tin monosulfide (SnS) (space group Pnma), temperature: 300, carriers: holes, doping: 19 / AMSET in r2SCAN with spin-orbit coupling / Seebeck coefficient with 10¹⁹ holes per cm³ at 300 K by AMSET 219 μV/K